First-principles data

## Ta3WMo (space group C2/m), (110) slab, 8.6-Å-thick slab
hybrid DFT (HSE06) results
remark: doubtful: it includes the strain energy of another functional's geometry
surface formation energy: 3.3 J m⁻²

## AgCuTl2Cl6 (space group I4/mmm), Ga-on-Tl substitution (Ga_Tl), 1 out of 8
PET-OMAD-S (machine-learned potential) results
remark: doubtful: the cell's symmetry or starting geometry may have kept it from a lower structure
substitutional energy: 1.0 eV

## FeCo3Ni2 (space group P3m1), (11-20) slab, 3.7-Å-thick slab
DFT (PBEsol) results
surface formation energy: 2.8 J m⁻²

## SrCaCoMoO6 (space group I-4)
MS-PBEl results
remark: doubtful: it includes the strain energy of another functional's geometry
excess enthalpy over a mechanical mixture of I4/m Sr2CoMoO6 and I4/m Ca2CoMoO6: 6.524 meV per atom

## BaAgSbSe3 (space group P21/m)
DFT (PBEsol) results
length of lattice vector a: 8.525 angstrom
lattice parameter b: 4.230 angstrom
unit-cell edge length c: 9.360 angstrom
density: 6.158 g/cm³
mean distance to the closest neighbouring atom: 2.814 angstrom
β angle of the conventional unit cell: 105.2 degrees

## Y2RuNi (space group Fm-3m), neutral Y vacancy (V_Y), 32-atom supercell
hybrid DFT (HSE06) results
density of states within about 0.4 eV of the Fermi energy: 0.450 states/eV per atom

## Ca3Sb2P (space group P63)
BEEF-vdW results
reflectivity at 589 nm: 39.00 %
refractive index at a wavelength of 589 nm: 3.991
k (589 nm): 1.124
refractive index at a wavelength of 193 nm: 1.188
k (193 nm): 2.037

## Nb3W (space group R-3m), neutral W-on-Nb antisite (W_Nb), Nb-rich environment, 32 atoms per supercell
DFT (r2SCAN) results
E_f: 0.0 eV

## BaCaCoWO6 (space group F-43m)
WC results
mean atomic volume: 12 A^3/atom

## Ta2Nb5Pd (space group I4/mmm), neutral Nb-on-Pd antisite (Nb_Pd), 32-atom host supercell, chemical potentials taken from the elemental phases
r2SCAN+SOC results
E_f: 0.5 eV

## Nb2Ni2GeSi (space group P4mm), Ti-on-Nb substitution (Ti_Nb) (next to 4 Ge, 4 Nb, 4 Ni and 1 Si), 1 out of 8
BEEF-vdW results
substitutional energy: -0.3 eV

## Pd3Cu4 (space group R-3), Ag-on-Cu substitution (Ag_Cu) (next to 8 Cu), 1 out of 16
DFT (LDA) results
remark: doubtful
density of states within about 0.4 eV of the Fermi energy: 0.597 states/eV per atom

## MnFe9CoPt (space group P4mm), Ag-on-Fe substitution (Ag_Fe) (site 2 of 6), 1 out of 18
r2SCAN+rVV10 results
density of states within about 0.4 eV of the Fermi energy: 0.594 states/eV per atom
spin polarisation of the electronic states near the Fermi level: -54.18 %
maximum atom-resolved spin moment: 3.433 μ_B

## Ti3WIr2 (space group P4/mmm), (110) slab, 8.8-Å-thick slab
DFT (PBEsol) results
workfunction: 4.5 eV

## Zr5Ge4 (space group P63/mcm), Ta-on-Zr substitution (Ta_Zr) (7-fold site), 1 out of 20
hybrid DFT (HSE06) results
remark: doubtful: it includes the strain energy of another functional's geometry
substitutional energy: 1.1 eV

## Ta2NbMo9 (space group Immm)
DFT (PBEsol) results
mean atomic volume: 16 A^3/atom

## GdTaO4 (space group P2/c), Ru substituting for Ta, 1 in 4
DFT (r2SCAN) results
total spin magnetic moment of the cell: 31 μ_B
maximum atom-resolved spin moment: 6.764 μ_B

## ScZrSi (space group P4/nmm), (100) slab, 12.0-Å-thick slab
hybrid DFT (HSE06) results
remark: doubtful: it includes the strain energy of another functional's geometry
surface formation energy: 1.7 J m⁻²

## AuSbTe (space group C2/c), (110) slab, 12.6-Å-thick slab
HSE12 results
theoretical band gap E_g: 0.8 eV

## Ta3Ru2Al (space group P4/mmm)
SevenNet-l3i5 (machine-learned potential) results
ΔE_f: -0.3 eV/atom

## MgCdZn2Te4 (space group R3m), (11-20) slab, 4.4-Å-thick slab
r2SCAN+D3(BJ)-ATM results
ionisation energy: 5.8 eV

## HfVO4 (space group P2/c), (010) slab, 15.3-Å-thick slab
DFT (PBEsol) results
surface formation energy: 0.9 J m⁻²

## Cs2TlRhCl6 (space group Fm-3m), Se-on-Cl substitution (Se_Cl), 1 out of 24
DFT (r2SCAN) results
total spin magnetic moment of the cell: 1 μ_B
maximum atom-resolved spin moment: 0.406 μ_B

## Ca6VO8 (space group Fm-3m)
BLYP results
density of states within about 0.4 eV of the Fermi energy: 0.270 states/eV per atom
spin polarisation of the electronic states near the Fermi level: 99.66 %
maximum atom-resolved spin moment: 0.940 μ_B

## CdI3 (space group C2), neutral Cd vacancy (V_Cd), 32-atom supercell
hybrid DFT (HSE06) results
theoretical largest E_g near the Fermi energy: 1.526 eV
theoretical energy separation between the highest filled and lowest empty states: 1.526 eV

## Nb8Au (space group I4/mmm), (110) slab, 13.7-Å-thick slab
DFT (LDA) results
remark: doubtful: it includes the strain energy of another functional's geometry
surface formation energy: 3.0 J m⁻²

## BaMg2Sb2 (space group C2/c), As-on-Sb substitution (As_Sb), 1 out of 16
DFT (PBEsol) results
substitutional energy: -0.4 eV

## Hf4Zr2CoBi2 (space group Amm2)
DFT (r2SCAN) results
density of states within about 0.4 eV of the Fermi energy: 0.707 states/eV per atom

## Y3Sc2InN6 (space group P2/m), S-on-N substitution (S_N) (next to 2 Sc and 4 Y), 1 out of 12
DFT (r2SCAN) results
length of lattice vector a: 4.842 angstrom
lattice parameter b: 4.735 angstrom
unit-cell edge length c: 7.728 angstrom
mean distance between the dopant and its 6 nearest neighbours: 2.556 angstrom
ΔV/V (per-atom volumes): 5.116 %

## Ge8SSe2Te5 (space group Pm), neutral Se-on-Te antisite (Se_Te) (site 5 of 5), 32-atom supercell
hybrid DFT (HSE06) results
avg. 1NN radial relaxation around the defect (+ outward, − inward): -0.063 angstrom
maximum change in position of a host atom: 0.119 angstrom

## Sc2Ru6B (space group Fm-3m)
DFT (r2SCAN) results
density of states within about 0.4 eV of the Fermi energy: 1.197 states/eV per atom

## Nb3Mo13 (space group Pm-3m)
hybrid DFT (HSE06) results
mean atomic volume: 16 A^3/atom